Calculated properties

r²SCAN run on H at the Σ9 (114)[1-10] symmetric tilt grain boundary in bcc W, one solute atom per 0.85 nm² (remark: not checked against measurements) finished: free-surface segregation energy from an interstitial site in bulk W (negative if bound) (solute at its most stable site on either fracture surface) = -1.98 eV